HSE06 + spin-orbit coupling gives holes in LiGeBO4 (space group I-4) a thermoelectric power (TEP) at 600 K with doping of 1e+18 per cubic centimetre of 887 μV K⁻¹, a thermoelectric power (TEP) at 600 K with doping of 1e+19 per cubic centimetre of 689 μV K⁻¹, a thermoelectric power (TEP) at 600 K with doping of 1e+20 per cubic centimetre of 491 μV K⁻¹ and a thermoelectric power (TEP) at 600 K with doping of 1e+21 per cubic centimetre of 293 μV K⁻¹.
HSE06 + spin-orbit coupling gives electron transport in Bi$_2$Hg$_3$S$_2$Cl$_8$ (space group C2/m, #12) a thermoelectric power (TEP) at 600 K with doping of 1e+18 per cubic centimetre of -689 μV K⁻¹, a thermoelectric power (TEP) at 600 K with doping of 1e+19 per cubic centimetre of -490 μV K⁻¹, a thermoelectric power (TEP) at 600 K with doping of 1e+20 per cubic centimetre of -292 μV K⁻¹ and a thermoelectric power (TEP) at 600 K with doping of 1e+21 per cubic centimetre of -92 μV K⁻¹.
r2SCAN + spin-orbit coupling predicts that holes in Cu2MoSe4 (space group I-42m) (remark: The undoped crystal's own electrons and holes change the coefficient by 10 μV/K or more up to 10¹⁸ per cm³ at 900 K, and the second set's often at heavier doping and lower temperature too. Those values hang on the gap, and on giving electrons and holes the same relaxation time. r2SCAN usually makes a gap too narrow. HSE06 gives these bands a gap of 1.51 eV) has a thermoelectric power (TEP) at 600 K with doping of 1e+18 per cubic centimetre of 680 μV K⁻¹, a thermoelectric power (TEP) at 600 K with doping of 1e+19 per cubic centimetre of 483 μV K⁻¹, a thermoelectric power (TEP) at 600 K with doping of 1e+20 per cubic centimetre of 291 μV K⁻¹ and a thermoelectric power (TEP) at 600 K with doping of 1e+21 per cubic centimetre of 124 μV K⁻¹.
r2SCAN + spin-orbit coupling predicts that p-type carriers in La$_2$N$_2$Se (space group C2/c, #15) (remark: The undoped crystal's own electrons and holes change the coefficient by 10 μV/K or more up to 10¹⁹ per cm³ at 900 K, and the second set's often at heavier doping and lower temperature too. Those values hang on the gap, and on giving electrons and holes the same relaxation time. r2SCAN usually makes a gap too narrow. HSE06 gives these bands a gap of 1.28 eV) has a thermoelectric power (TEP) at 600 K with doping of 1e+18 per cubic centimetre of 692 μV K⁻¹, a thermoelectric power (TEP) at 600 K with doping of 1e+19 per cubic centimetre of 496 μV K⁻¹, a thermoelectric power (TEP) at 600 K with doping of 1e+20 per cubic centimetre of 300 μV K⁻¹ and a thermoelectric power (TEP) at 600 K with doping of 1e+21 per cubic centimetre of 119 μV K⁻¹.
HSE06 + spin-orbit coupling predicts that p-type carriers in Ca$_3$Al$_2$P$_4$ (space group C2/c, #15) has a thermoelectric power (TEP) at 600 K with doping of 1e+18 per cubic centimetre of 496 μV K⁻¹, a thermoelectric power (TEP) at 600 K with doping of 1e+19 per cubic centimetre of 301 μV K⁻¹, a thermoelectric power (TEP) at 600 K with doping of 1e+20 per cubic centimetre of 131 μV K⁻¹ and a thermoelectric power (TEP) at 600 K with doping of 1e+21 per cubic centimetre of 44 μV K⁻¹.
HSE06 + spin-orbit coupling predicts that p-type carriers in tin(II) sulfide (space group P$\bar{1}$, #2) has a thermoelectric power (TEP) at 600 K with doping of 1e+18 per cubic centimetre of 530 μV K⁻¹, a thermoelectric power (TEP) at 600 K with doping of 1e+19 per cubic centimetre of 335 μV K⁻¹, a thermoelectric power (TEP) at 600 K with doping of 1e+20 per cubic centimetre of 163 μV K⁻¹ and a thermoelectric power (TEP) at 600 K with doping of 1e+21 per cubic centimetre of 49 μV K⁻¹.
r2SCAN + spin-orbit coupling predicts that p-type carriers in SrZrN$_2$ (space group R$\bar{3}$m, #166) (remark: The undoped crystal's own electrons and holes change the coefficient by 10 μV/K or more up to 10¹⁸ per cm³ at 600 K and up to 10¹⁹ at 900 K, and the second set's often at heavier doping and lower temperature too. Those values, of which some even have their sign reversed, hang on the gap, and on giving electrons and holes the same relaxation time. r2SCAN usually makes a gap too narrow. HSE06 gives these bands a gap of 1.15 eV) has a thermoelectric power (TEP) at 600 K with doping of 1e+18 per cubic centimetre of 527 μV K⁻¹, a thermoelectric power (TEP) at 600 K with doping of 1e+19 per cubic centimetre of 390 μV K⁻¹, a thermoelectric power (TEP) at 600 K with doping of 1e+20 per cubic centimetre of 209 μV K⁻¹ and a thermoelectric power (TEP) at 600 K with doping of 1e+21 per cubic centimetre of 107 μV K⁻¹.
r2SCAN + spin-orbit coupling predicts that electron transport in ordered Mg$_{0.2}$Hg$_{0.8}$Se (space group I$\bar{4}$m2, #119) (remark: The undoped crystal's own electrons and holes change the coefficient by 10 μV/K or more up to 10¹⁸ per cm³ at 300 K, up to 10¹⁸ at 600 K and up to 10¹⁹ at 900 K, and the second set's often at heavier doping and lower temperature too. Those values hang on the gap, and on giving electrons and holes the same relaxation time. r2SCAN can close a real gap. HSE06 gives these bands a gap of 0.32 eV) has a thermoelectric power (TEP) at 600 K with doping of 1e+18 per cubic centimetre of -79 μV K⁻¹ and a thermoelectric power (TEP) at 600 K with doping of 1e+19 per cubic centimetre of -81 μV K⁻¹.